First-principles data

## gallium monoarsenide, As_Ga-Ga_As associate, charge +1, spin 1/2, about Cs symmetry, nucleus: As with 4 Ga at 2.45 to 2.46 Å, 8.0 Å from the atom with the most spin, mean of 2 alike
DFT-HSE06 results
remark: probably depends on the cell's size; sensitive to the k-mesh; the isotropic part lacks core polarization; in a test radical the isotropic part was over 25% off the all-electron value
isotropic ⁷⁵As hyperfine coupling a: 8.47 MHz
axial ⁷⁵As hyperfine coupling b (A∥ = a + 2b): 8.94 MHz

## Si2H6 adsorbed on Si-terminated C54-TiSi2(111) precovered with 1.7 C6H6 per nm², 1.82 nm² cell
r2SCAN+rVV10//rev-vdW-DF2 results
remark: the same calculation in rev-vdW-DF2 missed its lab check on clean surfaces; an adsorbed state may be short-lived; it may split as it lands
adsorption energy (negative if bound): -0.69 eV

## polar orthorhombic (Pca21) Hf0.75Zr0.25O2 with Ge on 6.25% of the cation sites, stress-free, one quasi-random Hf23Zr7Ge2O64 cell, uniform polarization reversal with oxygen crossing the cation planes, through Pbcm
DFT-PBEsol results
remark: not checked against measurements
switching barrier: 164.6 meV per formula unit
energy of the reversed state relative to the start, with the dopants left in place: -0.1 meV per formula unit
spontaneous polarization (half the charge switched along c): 76.2 μC/cm²

## the reaction HCOOH* → HCO* + OH* on Mo(110) precovered with 2.3 acac per nm², 1.75 nm² cell, acac: acetylacetonate
harmonic transition-state theory on rev-vdW-DF2 results
remark: this method missed its lab check on clean surfaces' barriers; the layer has a lower arrangement that the search missed; any barrier to entering the layer is left out
log10 of the reaction probability per collision from the gas (300 °C, if the layer doesn't block it): -0.1

## aluminium nitride, B_Al-H_i associate, net spin moment: 1 μB for charge 0, 0 μB for charge -1, metastable defect configuration for charge -1
HISS results
remark: one charge is never the lowest (negative U)
mass-weighted displacement ΔQ between the charge states (0/-1): 1.53 amu^½ Å
largest displacement of an atom between the charge states (0/-1): 0.16 Å

## F/H-terminated GaN(10-10) (one F per surface Ga, one H per surface N), etch step *Ga + *NH2 + HF(g) → *Ga-F + NH3(g) (HF turning NH2 into NH3; once the site has reacted with 1 HF), simulation box with 0.99 nm² in-plane area
RPBE//r2SCAN+rVV10 results
remark: not checked against measurements
adsorption energy before reaction (negative if bound): -0.23 eV
reaction energy (from the separated reactants to the separated products): -0.33 eV
reaction energy (from the separated reactants to the separated products, at the best site found): -0.73 eV
reaction energy (from the separated reactants to the adsorbed products, before desorption): -0.07 eV

## α-Al2O3 in R-3c, Ca on Al's site next to Hf on Al's site, charge +1, spin 1/2, about C1 symmetry, nucleus: O with 4 Al at 1.87 to 2.18 Å and 1 O at 2.12 Å, with the most spin
DFT-HSE06 results
isotropic ¹⁷O hyperfine coupling a: -60.3 MHz
axial ¹⁷O hyperfine coupling b (A∥ = a + 2b): -79.9 MHz
quadrupole coupling eQVzz/h of ¹⁷O: -8.17 MHz
field-gradient asymmetry η: 0.40
net spin on the atom (in its Voronoi cell): 0.483 electrons
net s spin on the atom (in its PAW sphere): 0.011 electrons

## fluorine-on-oxygen substitutional defect in InGaZnO4 (amorphous, 270 K/ps cooling), threefold O site in the pristine host with Ga at 1.80 Å and In at 2.16 and 2.17 Å, E_F = E_C, ½F2 and ½O2 as references
DFT-HSE06 results
remark: a learned potential made the glass; not checked against measurements; one site in one model; includes a lasting rearrangement of the glass
formation energy (charge +1): -0.78 eV